AMSET without the carriers' screening of phonons (r2SCAN's bands fitted to HSE06's, with spin-orbit coupling) predicts that rhombohedral Ca3Bi2Te6 [No. 166] has a μh (p = 10¹⁹ cm⁻³, 600 K, AMSET) of 12 cm2/V·s.